Simulation summary

A C atom (bonded to 3 H and C) of intact adsorbed BuNH2 on adsorbate-free Co(0001) (coverage 1.19 per nm²) was studied in RPBE ΔSCF on r2SCAN+rVV10 geometries (remark: not checked against measurements; the hole is probably overscreened in this small cell), where its core-level C 1s binding-energy shift (relative to C bonded to 3 H and C in gaseous BuNH2, after adding the adsorbate-free surface's work function) equals -0.87 eV.

Within r2SCAN ΔSCF on r2SCAN+rVV10 geometries, a C atom (bonded to 3 H and N; one of 8 alike) of intact adsorbed Sn(NMe2)4 on unpassivated germanium (100) in the p(2×2) tilted-dimer structure (coverage 0.78 per nm²) (remark: not checked against measurements; at best metastable, as a reacted form is lower; less sure, as electrons probably drifted into a level that the hole pulls down) is found to have a C 1s CLS w.r.t. C coordinated to 3 H and 1 N in a free Sn(NMe2)4 molecule of 0.13 eV and a final-state effect in the C 1s core-level binding energy shift with respect to C coordinated to 3 H and N in gas-phase TDMASn of -1.39 eV.

Within PBEsol ΔSCF on r2SCAN+rVV10 geometries, a C atom (in C12H9Co2O6; bonded to 2 C and 2 Co) of reacted dicobalt hexacarbonyl tert-butylacetylene (split into C12H9Co2O6 (on N and Si) and H (on N)) on bare β-Si3N4 (0001) surface (coverage 0.67 per nm²) (remark: not checked against measurements; the surface is metastable, as it has a lower form; other products may be lower) is found to have a core-level C 1s binding-energy shift (relative to C bonded to 2 C and 2 Co in gaseous CCTBA) of -0.87 eV.

Within HSE06 ΔSCF on r2SCAN+rVV10 geometries, a C atom (in C4H8O; bonded to 2 H and 2 C; one of 2 alike) of reacted butanal (turned into C5H11O (with CH3 from the slab, on Si)) on α-cristobalite SiO2(101) with OSiMe3 and OH coverages of 2.4 and 2.4 nm⁻² (coverage 0.61 per nm²) (remark: not checked against measurements; one of several forms of this termination; other products may be lower) is found to have a core-level C 1s binding-energy shift (relative to C bonded to 2 H and 2 C in gaseous butanal, a mean over 2 such atoms) of -1.35 eV.

Within PBEsol ΔSCF on r2SCAN+rVV10 geometries, a C atom (in C2H6Al; bonded to 3 H and Al; one of 2 alike) of the adsorbed product of the step O-H* + AlMe3 → O-AlMe2* + CH4 on hexagonal La2O3(0001) hydroxylated to 10.0 OH groups/nm² (coverage 0.83 per nm²) (remark: not checked against measurements; one of several forms of this termination; the surface is metastable, as it has a lower form; the product may have lower forms; a little less sure, as it converged slowly) is found to have a chemical shift of the carbon 1s binding energy relative to carbon bound to 3 H and Al in vapour-phase trimethylaluminium of -2.23 eV.

Within r2SCAN ΔSCF on r2SCAN+rVV10 geometries, a C atom (bonded to 2 H, O and C; one of 4 alike) of intact adsorbed Si(OEt)4 on amorphous Al2O3 surface at a coverage of 7.2 OH per nm² (coverage 0.45 per nm²) (remark: not checked against measurements; one small patch, and a learned potential made the glass; the surface is metastable, as it has a lower form) is found to have a core-level C 1s binding-energy shift relative to C bonded to 2 H, O and C in gaseous Si(OEt)4 of 0.09 eV, an initial-state part of the C 1s shift (relative to C bonded to 2 H, O and C in gaseous Si(OEt)4) of 0.95 eV and a final-state (screening) part of the C 1s shift (relative to C bonded to 2 H, O and C in gaseous Si(OEt)4) of -0.86 eV.

A C atom (bonded to N and 5 Ta of the surface) of reacted CF2 (split into C (on N and Ta) and 2 × F (on Ta)) on clean (100) facet of the cubic polymorph of TaN (distorted structure) (coverage 0.65 per nm²) was studied in RPBE ΔSCF on r2SCAN+rVV10 geometries (remark: not checked against measurements; the thin slab distorts; the surface is metastable, as it has a lower form; the slab is probably too thin, so it may be 0.4 eV off; other products may be lower), where its shift in C 1s core ionisation energy (binding energy plus adsorbate-free surface work function) relative to carbon attached to 2 F in CF2 gas equals -10.52 eV.

Within r2SCAN ΔSCF on HSE06 geometries, a C atom (bonded to 1 C at 1.31 Å and 2 Si at 1.83 Å; bonded to the added C; 6.0 Å into the 4H-SiC from the interface at the Si face (0001) of 4H-SiC) at interstitial C (charge +1; spin moment 1 μB; 6.8 Å into the 4H-SiC from the interface at the Si face (0001) of 4H-SiC) in a stack of SiO2 on 4H-SiC(0001) and (000-1) (remark: atoms' shifts narrowly missed their lab check; one small model of the interface; the mean of any spin-split line) is found to have a C 1s BE shift vs. the same atom without the defect of 0.83 eV.

A C atom (bonded to 3 H and Al; C-Al 1.93 Å) of intact adsorbed AlMe2Cl on a-HfO2 (6.7 F/nm²) (coverage 0.84 per nm²) was studied in HSE06 ΔSCF on r2SCAN+rVV10 geometries (remark: not checked against measurements; one small patch, and a learned potential made the glass; the surface is metastable, as it has a lower form), where its shift in C 1s binding energy from that of C bonded to 3 H and Al in gas-phase dimethylaluminum chloride (DMAC) equals -1.64 eV.

A complex of H in an interstitial position and Ti at the Si position in 4H-SiC in P63mc (4H polytype, charge -1, on the Si site with 4 C at 1.88 to 1.89 Å, atom: C with 3 Si at 1.84 to 1.86 Å and 1 Ti at 2.02 Å, 2.0 Å from the defect) was studied in HSE06 ΔSCF on r2SCAN geometries (remark: such values missed their lab check), where its C 1s BE shift referenced to the same crystallographic site in the pristine host equals -1.06 eV and its ΔE_B(C 1s) relative to the perfect-crystal C site average equals -1.08 eV.

Within HSE06 ΔSCF on r2SCAN+rVV10 geometries, a C atom (bonded to 3 H and N; 2.0 Å above the adsorbate-free surface's top heavy atom; one of 2 alike) of intact adsorbed HfCp(NMe2)3 on TiO2(001) (anatase, hydroxylated, terminal OH at 4.7 nm⁻²) (coverage 0.78 per nm²) (remark: not checked against measurements; the real surface's full reconstruction is left out; at best metastable, as a reacted form is lower) is found to have a C 1s BE shift with respect to C attached to 3 H and one N in the free CpHf(NMe2)3 molecule of -0.45 eV.

A C atom (bonded to 3 H and C) of intact adsorbed HNEtMe on adsorbate-free Cu(111) (coverage 1.14 per nm²) was studied in PBEsol ΔSCF on r2SCAN+rVV10 geometries (remark: not checked against measurements; the hole is probably overscreened in this small cell), where its core-level C 1s binding-energy shift (relative to C bonded to 3 H and C in gaseous HNEtMe, after adding the adsorbate-free surface's work function) equals -0.86 eV.

Within HSE06 ΔSCF on r2SCAN+rVV10 geometries, a C atom (in C9H21O3Ti; bonded to H, O and 2 C; one of 3 alike) of the adsorbed product of the step O-H* + Ti(OiPr)4 → O-Ti(OiPr)3* + iPrOH on hydroxylated monoclinic ZrO2(001), with 7.5 bridging OH per nm² (coverage 0.93 per nm²) (remark: not checked against measurements; the product may have lower forms) is found to have a core-level C 1s binding-energy shift (relative to C bonded to H, O and 2 C in gaseous Ti(OiPr)4) of -0.41 eV.

A C atom (in C12H10Co2O6; bonded to 3 H and C; one of 3 alike) of reacted dicobalt hexacarbonyl tert-butylacetylene (rearranged) on adsorbate-free Al(111) (coverage 0.91 per nm²) was studied in r2SCAN ΔSCF on r2SCAN+rVV10 geometries (remark: not checked against measurements; other products may be lower; the hole is probably overscreened in this small cell; a charge-transfer final state, so the main line may lie higher), where its core-level C 1s binding-energy shift (relative to C bonded to 3 H and C in gaseous CCTBA, after adding the adsorbate-free surface's work function) equals -1.27 eV and its final-state (screening) part of the C 1s shift (relative to C bonded to 3 H and C in gaseous CCTBA, after adding the adsorbate-free surface's work function) equals -1.08 eV.

Within HSE06 ΔSCF on r2SCAN+rVV10 geometries, a C atom (in CH3; bonded to 3 H, and to Si of the surface) of reacted InMe3 (split into C2H7InO (with OH from the slab, with no bond to the surface) and CH3 (on Si)) on Si(111)–OH (one Si–OH bond on each surface Si) (coverage 0.87 per nm²) (remark: not checked against measurements; an idealized termination; other products may be lower) is found to have a shift in carbon 1s binding energy from that of carbon bonded to 3 H and In in trimethylindium vapour of -0.86 eV.

A C atom (bonded to H, 2 C and Pt; one of 3 alike) of intact adsorbed Pt(MeCp)Me3 on Ir(111)-(2×2)-O (θ = 1/4, fcc sites) (coverage 0.98 per nm²) was studied in PBEsol ΔSCF on r2SCAN+rVV10 geometries (remark: not checked against measurements), where its core-level C 1s binding-energy shift (relative to C bonded to H, 2 C and Pt in gaseous Pt(MeCp)Me3, a mean over 3 such atoms, after adding the adsorbate-free surface's work function) equals 0.09 eV.

Within HSE06 ΔSCF on r2SCAN+rVV10 geometries, a C atom (bonded to 3 H and C; C-C 1.51 Å) of intact adsorbed iPrOH on bare bixbyite In2O3(111) (coverage 0.56 per nm²) (remark: not checked against measurements) is found to have a core-level C 1s binding-energy shift (relative to C bonded to 3 H and C in gaseous iPrOH) of -0.11 eV.

A C atom (bonded to 3 F, and to Ru of the surface) of intact adsorbed CF3 on (0001) face of ruthenium with 25% of its hcp hollows filled by oxygen in a 2×2 superstructure (coverage 0.99 per nm²) was studied in PBEsol ΔSCF on r2SCAN+rVV10 geometries (remark: not checked against measurements), where its shift in C 1s core ionisation energy (binding energy plus adsorbate-free surface work function) relative to carbon attached to 4 H in CH4 gas equals 3.43 eV.

Within r2SCAN ΔSCF on r2SCAN+rVV10 geometries, a C atom (in C3H9Si; bonded to 3 H and Si; one of 3 alike) of the adsorbed product of the step SiHMe3 → SiMe3* + H* on adsorbate-free Pt(111) (coverage 0.94 per nm²) (remark: not checked against measurements; the program warned about the relaxation's electronic state; the product may have lower forms) is found to have a core-level C 1s binding-energy shift (relative to C bonded to 3 H and Si in gaseous SiHMe3, after adding the adsorbate-free surface's work function) of -1.26 eV, an initial-state part of the C 1s shift (relative to C bonded to 3 H and Si in gaseous SiHMe3, after adding the adsorbate-free surface's work function) of 0.84 eV and a final-state (screening) part of the C 1s shift (relative to C bonded to 3 H and Si in gaseous SiHMe3, after adding the adsorbate-free surface's work function) of -2.10 eV.

Within PBEsol ΔSCF on r2SCAN geometries, a C atom (bonded to 6 Ti at 2.07 to 2.12 Å; 2.9 Å from the defect's centre; 2.0 Å into the electrode from the electrode's outer plane) at interstitial H (4.0 Å into the electrode from the electrode's outer plane) in a stack of amorphous HfO2 between Ti3AlC(001) electrodes (remark: atoms' shifts narrowly missed their lab check; one small model of the interface; the stack's own moments are left out) is found to have a C 1s BE shift vs. the same atom without the defect of 0.03 eV, an initial-state C 1s binding energy shift relative to the same atom in the defect-free structure of 0.03 eV and a core-hole screening contribution to the C 1s shift with respect to the same atom in the absence of the defect of 0.00 eV.